compound & symmetry & case & functional & result \\
\hline
CaCd2Sb2 & P-3m1 & (10-11) surface & the study of adsorption in HSE06 (starting from r²SCAN's structures) & adsorption energy of CO by HSE06 -0.35 eV \\
UPt2Zn4 & P4_2/mnm & (110) face & DFT-r2SCAN & surface energy 1.2 J/m² \\
K2Zn2Se3 & C2/c & neutral point defect Vac_Se, Se-rich & r²SCAN+rVV10 & formation energy 3.3 eV \\
La6CoIn2 & C2/m & - & DFT-r2SCAN & net magnetic moment 0.0 μB per atom \\
KCu3Te2 & C2/m & - & DFT-HSE06 & calculated least direct gap 1.14 eV; calculated band gap with spin-orbit coupling 1.02 eV \\
Ba2(CN2)F2 & P-3m1 & - & the study of doping limits (r²SCAN, against HSE06's band edges) & n-type doping limit below the conduction-band bottom 0.15 eV \\
CaZnOS & P63mc & Sn on Ca's site & the study of a defect (r²SCAN, against HSE06's band edges) & defect's formation energy in mid-gap, under the growth that favours it 1.29 eV \\
Nb3P & I-4 & - & DFT-r2SCAN & volume 16 Å³ per atom \\
Ta3MnFe8 & R3m & (11-26) face & DFT-r2SCAN & surface energy 2.8 J/m² \\
La27WPt17 & P1 & - & DFT-r2SCAN & formation energy -0.9 eV per atom \\
ZnC2S2O6F6 & R-3 & - & DFT-HSE06 & calculated least direct gap 8.33 eV \\
Ir2B & P6_3/mmc & - & DFT-r2SCAN & density 18.48 g/cm³; energy above competing phases 47 meV/atom; cohesive energy 6.97 eV/atom; states at Fermi level 0.60 per eV per atom \\